Simulation summary

Co₃K₄O₅ [P1̄]; PBE+U; mean atomic volume 16.9 Å³ per atom